Calculated properties

According to HSE06 on r2SCAN geometries, an In atom (bonded to 6 O; 2.54 Å from the defect) at interstitial H (charge +1; as a hydroxyl; nearest metals In at 2.5 Å, In at 2.7 Å, Ga at 2.7 Å, Ga at 2.9 Å and In at 3.1 Å) in InGaZnO4 in the amorphous phase (remark: such values missed their lab check, which had only other elements; a learned potential made the glass) has a QCC C_Q for In-115 of 115 MHz.